First-principles data

GaAl₂N₃ [P3̄m1], (112̄0) slab, film thickness 8.7 Å / DFT-r2SCAN / surface energy: 2.91 J m⁻²
wurtzite indium antimonide, (112̄0) slab, film thickness 9.4 Å / MACE-MPA-0+D3(BJ) (machine-learned potential) / surface energy: 0.53 J m⁻²
dhcp Al [P63/mmc], (10-10) surface, 7.4 Å film / MEAM (force field) / surface energy: 0.64 J m⁻²; vs lab value: Al (Fm-3m): mean surface energy = 0.98 J/m² (crystal-vapor)
MnP-type PdSi [Pnma], (100) surface, 11.2 Å film / PET-OMAD-S (machine-learned potential) / surface energy: 1.67 J m⁻²
Al₃PAs₂ [I4̄m2], (100) slab, film thickness 9.9 Å / PET-OMat-S (machine-learned potential) / surface energy: 0.76 J m⁻²
rock-salt AgCl [Fm-3m], (001) surface, 21.8 Å film / WC (remark: doubtful: it includes the strain energy of another functional's geometry) / surface energy: 0.22 J m⁻²
YSc₄N₅ [C2/m], (100) slab, film thickness 4.6 Å / DFT-PBEsol / surface energy: 3.34 J m⁻²
NaCuSe [P4/nmm], (100) slab, film thickness 4.0 Å / DFT-PBEsol / surface energy: 0.44 J m⁻²